Calculated properties

monoclinic Cs₂Pd(SeO₃)₂ in C2/m, #12; r2SCAN shifted to the HSE06 gap; static refractive index n(0) 1.80; optical dielectric constant 3.25; refractive index at 589 nm 1.85; long-wavelength refractive-index anisotropy 0.180; birefringence (λ = 589 nm) 0.226; Abbe value 20
monoclinic Cs₂SnS₄ in C2/m, #12; r2SCAN+rVV10 shifted to the HSE06 gap; static refractive index n(0) 2.03; optical dielectric constant 4.11; refractive index at 589 nm 2.12; long-wavelength refractive-index anisotropy 0.212; birefringence (λ = 589 nm) 0.232; Abbe value 15
monoclinic C₇H₁₇NO₂Si in P2₁, #4; r2SCAN+rVV10 shifted to the HSE06 gap; static refractive index n(0) 1.58; optical dielectric constant 2.48; refractive index at 589 nm 1.59; long-wavelength refractive-index anisotropy 0.052; birefringence (λ = 589 nm) 0.055; Abbe value 62
monoclinic Y₂MgPtO₆ in P2₁/c, #14; r2SCAN shifted to the HSE06 gap; static refractive index n(0) 2.12; optical dielectric constant 4.50; refractive index at 589 nm 2.17; long-wavelength refractive-index anisotropy 0.046; birefringence (λ = 589 nm) 0.050; Abbe value 30
rhombohedral Li₂PaPuO₆ in R3̄, #148; r2SCAN shifted to the HSE06 gap; static refractive index n(0) 2.10; optical dielectric constant 4.40; refractive index at 589 nm 2.16; long-wavelength refractive-index anisotropy 0.037; birefringence (λ = 589 nm) 0.037; Abbe value 21
CuAlSeS in I212121; r2SCAN shifted to the HSE06 gap; static refractive index n(0) 2.45; optical dielectric constant 6.00; refractive index at 589 nm 2.59; long-wavelength refractive-index anisotropy 0.007; birefringence (λ = 589 nm) 0.004; energy at which direct absorption first reaches 1 per micrometre 2.78 eV
monoclinic C₄H₁₆I₄N₂O₂Pb in P2₁/c, #14; r2SCAN shifted to the HSE06 gap+SOC; static refractive index n(0) 2.10; optical dielectric constant 4.43; refractive index at 589 nm 2.41; long-wavelength refractive-index anisotropy 0.078; birefringence (λ = 589 nm) 0.218; energy at which direct absorption first reaches 1 per micrometre 1.67 eV
cubic ZnSnF₆ in Fm3̄m, #225; r2SCAN shifted to the HSE06 gap; static refractive index n(0) 1.41; optical dielectric constant 1.98; refractive index at 589 nm 1.41; Abbe value 75; energy at which direct absorption first reaches 1 per micrometre 6.86 eV; calculated blueshift of the absorption onset from the bandgap 0.83 eV
orthorhombic Fe₂ZrO₅ in Cmcm, #63; r2SCAN+U shifted to the HSE06 gap; static refractive index n(0) 2.09; optical dielectric constant 4.38; refractive index at 589 nm 2.17; long-wavelength refractive-index anisotropy 0.018; birefringence (λ = 589 nm) 0.035; Abbe value 19
Sr3CaRe2N6 in P-3m1; r2SCAN shifted to the HSE06 gap; static refractive index n(0) 2.26; optical dielectric constant 5.11; refractive index at 589 nm 2.37; long-wavelength refractive-index anisotropy 0.125; birefringence (λ = 589 nm) 0.112; Abbe value 15
rhombohedral AgMgF₃ in R3̄c, #167; r2SCAN shifted to the HSE06 gap; static refractive index n(0) 1.57; optical dielectric constant 2.46; refractive index at 589 nm 1.58; long-wavelength refractive-index anisotropy 0.003; birefringence (λ = 589 nm) 0.003; Abbe value 65
rhombohedral RbIrF₆ in R3̄m, #166; r2SCAN shifted to the HSE06 gap; static refractive index n(0) 1.63; optical dielectric constant 2.66; refractive index at 589 nm 1.65; long-wavelength refractive-index anisotropy 0.008; birefringence (λ = 589 nm) 0.015; energy at which direct absorption first reaches 1 per micrometre 2.54 eV
rhombohedral SrAsH in R3m, #160; r2SCAN shifted to the HSE06 gap; static refractive index n(0) 2.47; optical dielectric constant 6.12; refractive index at 589 nm 2.81; long-wavelength refractive-index anisotropy 0.062; birefringence (λ = 589 nm) 0.156; energy at which direct absorption first reaches 1 per micrometre 2.43 eV
orthorhombic Tl₂AgBr₃Cl in Amm2, #38; r2SCAN+rVV10 shifted to the HSE06 gap; static refractive index n(0) 2.72; optical dielectric constant 7.41; refractive index at 589 nm 2.15; long-wavelength refractive-index anisotropy 1.006; birefringence (λ = 589 nm) 0.139; energy at which direct absorption first reaches 1 per micrometre 0.95 eV
MgZn3Se4 in I-42m; r2SCAN shifted to the HSE06 gap; static refractive index n(0) 2.36; optical dielectric constant 5.57; refractive index at 589 nm 2.50; long-wavelength refractive-index anisotropy 0.000; birefringence (λ = 589 nm) 0.000; energy at which direct absorption first reaches 1 per micrometre 2.71 eV
monoclinic La₂CuPtO₆ in P2₁/m, #11; r2SCAN shifted to the HSE06 gap; static refractive index n(0) 2.54; optical dielectric constant 6.45; refractive index at 589 nm 2.83; long-wavelength refractive-index anisotropy 0.133; birefringence (λ = 589 nm) 0.285; energy at which direct absorption first reaches 1 per micrometre 2.38 eV